According to r2SCAN + SOC, n-type carriers in In₂CuAsTe₂ [I-4m2, #119] (remark: The undoped crystal's own electrons and holes change the coefficient by 10 μV/K or more up to 10¹⁸ per cm³ at 600 K and up to 10¹⁹ at 900 K, and the second set's often at heavier doping and lower temperature too. Those values hang on the gap, and on giving electrons and holes the same relaxation time. r2SCAN usually makes a gap too narrow. HSE06 gives these bands a gap of 0.44 eV) has a S at carrier concentration 1e+18 cm⁻³ and T = 600 K of -91 μV K⁻¹ and a S at carrier concentration 1e+19 cm⁻³ and T = 600 K of -95 μV K⁻¹.
According to HSE06 + SOC, electrons in Ba2SrCaTe4 [P2/m] has a S at carrier concentration 1e+18 cm⁻³ and T = 600 K of -573 μV K⁻¹, a S at carrier concentration 1e+19 cm⁻³ and T = 600 K of -376 μV K⁻¹, a S at carrier concentration 1e+20 cm⁻³ and T = 600 K of -189 μV K⁻¹ and a S at carrier concentration 1e+21 cm⁻³ and T = 600 K of -59 μV K⁻¹.